Computed values

CaCsAs (P4/nmm) was studied in DFT-PBE, where its formation energy per atom equals -0.87 eV atom⁻¹.

CoSiSe (P2$_{1}$/c) was studied in DFT-r2SCAN, where its formation energy per atom equals -0.30 eV atom⁻¹.